Calculations on Sr3CaPt in C2/c with r2SCAN+rVV10 yield a zz component of the Ca electric-field-gradient tensor in its principal axis system of 1.91 ×10²¹ V/m², an asymmetry parameter of the electric field gradient at Ca of 0.70, a Ca quadrupolar coupling constant C_Q (absolute value) of 1.89 MHz and a max. NQR freq. (Ca) of 0.383 MHz. With r2SCAN+rVV10, we obtain for KPb₂(CO₃)₂F in P6₃/mmc a zz component of the F electric-field-gradient tensor in its principal axis system of 8.98 ×10²¹ V/m² and an asymmetry parameter of the electric field gradient at F of 0.00. With r2SCAN, we obtain for CaEuPb₂ in P4/mmm a zz component of the Ca electric-field-gradient tensor in its principal axis system of -0.92 ×10²¹ V/m², an asymmetry parameter of the electric field gradient at Ca of 0.00, a Ca quadrupolar coupling constant C_Q (absolute value) of 0.911 MHz, a max. NQR freq. (Ca) of 0.195 MHz, a zz component of the Eu electric-field-gradient tensor in its principal axis system of -6.58 ×10²¹ V/m² and an asymmetry parameter of the electric field gradient at Eu of 0.00. Calculations on K₃Sr₃GaSb₄ in P6₃mc with r2SCAN+rVV10 yield a zz component of the K electric-field-gradient tensor in its principal axis system of -2.43 ×10²¹ V/m², an asymmetry parameter of the electric field gradient at K of 0.85, a K quadrupolar coupling constant C_Q (absolute value) of 3.54 MHz, a max. NQR freq. (K) of 1.97 MHz, a zz component of the Sr electric-field-gradient tensor in its principal axis system of -2.63 ×10²¹ V/m² and an asymmetry parameter of the electric field gradient at Sr of 0.85. With r2SCAN, we obtain for CaTi₂S₄ in C2/m a zz component of the Ca electric-field-gradient tensor in its principal axis system of -2.79 ×10²¹ V/m², an asymmetry parameter of the electric field gradient at Ca of 0.54, a Ca quadrupolar coupling constant C_Q (absolute value) of 2.75 MHz, a max. NQR freq. (Ca) of 0.571 MHz, a zz component of the Ti electric-field-gradient tensor in its principal axis system of -3.33 ×10²¹ V/m² and an asymmetry parameter of the electric field gradient at Ti of 0.01. With r2SCAN, we obtain for Al₃O₃N in R3̄m a zz component of the O electric-field-gradient tensor in its principal axis system of 3.64 ×10²¹ V/m², an asymmetry parameter of the electric field gradient at O of 0.51, an O quadrupolar coupling constant C_Q (absolute value) of 2.25 MHz, a max. NQR freq. (O) of 0.646 MHz, a zz component of the N electric-field-gradient tensor in its principal axis system of 1.43 ×10²¹ V/m² and an asymmetry parameter of the electric field gradient at N of 0.00. With r2SCAN, we obtain for Sr₈In₂Ge in C2/m a zz component of the In electric-field-gradient tensor in its principal axis system of -9.09 ×10²¹ V/m², an asymmetry parameter of the electric field gradient at In of 0.72, an In quadrupolar coupling constant C_Q (absolute value) of 170 MHz, a max. NQR freq. (In) of 27.1 MHz, a zz component of the Ge electric-field-gradient tensor in its principal axis system of -3.72 ×10²¹ V/m² and an asymmetry parameter of the electric field gradient at Ge of 0.53. With r2SCAN, we obtain for KAsBrF3 in P-1 a zz component of the K electric-field-gradient tensor in its principal axis system of 0.94 ×10²¹ V/m², an asymmetry parameter of the electric field gradient at K of 0.41, a K quadrupolar coupling constant C_Q (absolute value) of 1.37 MHz, a max. NQR freq. (K) of 0.705 MHz, a zz component of the As electric-field-gradient tensor in its principal axis system of -22.9 ×10²¹ V/m² and an asymmetry parameter of the electric field gradient at As of 0.14.